Zr2TiN in P63/mmc, (10-10) surface, 11.0 Å film by r²SCAN+D3(BJ) -> DOS near E_F (about ±0.2 eV) 1.122 states/eV per atom